Calculated properties

PBEsol+SOC gives YbFeIn2 in Cmcm (remark: 4f moments left out) a net magnetic moment of 0.6 μB per atom.

r2SCAN+rVV10 predicts that CoSi₄O₁₀ in P4/ncc, No. 130 has a net magnetic moment of 0.2 μB per atom.

TASK gives BiGa₂FeO₆ in R3, No. 146 (in the BiIn₂FeO₆ lattice) a net magnetic moment of 0.5 μB per atom.

r²SCAN predicts that iron telluride (FeTe) in P6₃/mmc, No. 194 has a net magnetic moment of 1.4 μB per atom.